We ran DFT-LDA on Ni2AgIn3 in Cmmm and found that its density of electronic states g(E) within roughly 0.2 eV on either side of the Fermi level is 0.508 states/eV per atom.
When Ag2PbO2 in C2/c ((010)-plane biaxial strain: +2.4%) is calculated with r2SCAN meta-GGA, the static k value is 13.
When LaCuOSe in P4/nmm (on the lattice of LaCuOTe) is calculated with DD-RSH-CAM+SOC, the theoretical smallest valence-to-conduction band gap at the same k-point is 2.624 eV. In the lab, unstrained LaCuOSe (ZrCuSiAs type, P4/nmm) shows a band gap of 2.8 eV.
We ran r2SCAN meta-GGA on Sr2GeSe3 in P-3m1 and found that its conduction-band effective mass is 0.28 mₑ.